Simulation summary

HSE06-D3(BJ)//r2SCAN+rVV10 run on a-HfO2 with a surface OH coverage of 6.7 per nm², reaction [C6H6N]* + MoO2Cl2 → Cl* + [C6H6N]MoO2Cl at a full inhibitor layer of aniline (bound by aniline + OH* → C6H6N* + H2O; 4.2 per nm²), less one molecule per cell,, 1.19 nm² supercell (remark: not checked against measurements; in the adsorbed product the ligand only bridges to the surface; one patch of a glass that a learned potential made) finished: reaction energy (from the separated reactants to the adsorbed products) = -0.42 eV